First-principles data

[HSE06] 3C-silicon carbide, Al(Si)–B(C) complex: transition level above valence band (0/-1) = 1.02 eV, transition level below conduction band (0/-1) = 1.21 eV, transition level above valence band (-1/-2) = 2.03 eV, transition level below conduction band (-1/-2) = 0.20 eV
[HSE06] In₂Ca₃Si₃O₁₂ garnet, point defect In(Ca) (remark: further charges may be stable): transition level above valence band (+1/-1) = 4.34 eV, transition level below conduction band (+1/-1) = 1.33 eV